Computed values

r2SCAN+rVV10 gives one N2 molecule in SiO2 in the amorphous state (static, min.-energy site, 1 cell, d(center–nearest atom) = 3.2 Å in pristine glass, min. contact d(N···O) = 3.16 Å) (remark: a learned potential made the glass) a highest harmonic frequency from the guest-only partial Hessian of 2500 1/cm, a 2nd highest harmonic frequency of the guest (host atoms fixed) of 90 1/cm, a 3rd highest guest harmonic frequency in the frozen-host approximation of 70 1/cm, a rigid-host harmonic frequency ω of guest mode 4 (in descending order of frequency) of 60 1/cm and a rigid-host harmonic frequency ω of guest mode 5 (in descending order of frequency) of 30 1/cm.

r2SCAN+rVV10 predicts that one CO molecule in low-k organosilicate glass (SiCOH) with a 2:3 CH3:Si ratio (Si27C18O45H54 supercell) (static, min.-energy site, 1 cell, d(center–nearest atom) = 3.08 Å in pristine glass, min. contact d(O···H) = 2.95 Å) (remark: the glass is a bond-switching model) has a highest harmonic frequency from the guest-only partial Hessian of 2180 1/cm, a 2nd highest harmonic frequency of the guest (host atoms fixed) of 80 1/cm, a 3rd highest guest harmonic frequency in the frozen-host approximation of 50 1/cm, a rigid-host harmonic frequency ω of guest mode 4 (in descending order of frequency) of 40 1/cm and a rigid-host harmonic frequency ω of guest mode 5 (in descending order of frequency) of 40 1/cm.